r²SCAN+rVV10 predicts that the band of the Zr-O stretch of OH bonded to Zr (one mode per cell) at the reacting site after the step Zr-O-H* + Hf(NMe2)4 → Zr-O-Hf(NMe2)3* + HNMe2 (earlier: ZrCl4 binds at O-H and loses Cl as HCl, then H2O replaces the grafted group's Cl with OH, releasing HCl (three times)) on hydroxylated α-cristobalite SiO2(101) (single silanols, 4.9 OH/nm²) (A_cell = 1.6 nm²) (remark: not checked against measurements; the product may have lower forms; less sure, as it couples to atoms that were held) has an IR band intensity per simulation cell (electric field along the surface normal) of 1.0 km/mol.